DFT results

Calculations on the (Te_As–V_As) defect complex in CuAu-I ordered InGaAs₂ (P4̄m2) (In and Ga in alternate (001) planes (the real alloy is mostly random), charge 0, atom: As with 2 Ga at 2.43 to 2.47 Å and 2 In at 2.62 Å, 4.0 Å from the defect) with r2SCAN ΔSCF (remark: such values missed their lab check; one k-point can split like atoms by about 0.3 eV) yield an As 3d core-level binding energy shift from the defect-free crystal of -0.29 eV, an initial-state component of the arsenic 3d XPS chemical shift, referenced to the defect-free host of -0.27 eV and a ΔEB(As 3d) due to final-state effects (vs. the pristine host) of -0.02 eV. With r2SCAN ΔSCF, we obtain for the (As_B–Be_B) defect complex in c-boron arsenide (charge -1, atom: As with 3 B at 2.05 to 2.06 Å and 1 Be at 2.13 Å, 2.1 Å from the defect) (remark: such values missed their lab check; one k-point can split like atoms by about 0.3 eV) an As 3d core-level binding energy shift from the defect-free crystal of -0.93 eV, an initial-state component of the arsenic 3d XPS chemical shift, referenced to the defect-free host of -0.96 eV and a ΔEB(As 3d) due to final-state effects (vs. the pristine host) of 0.03 eV.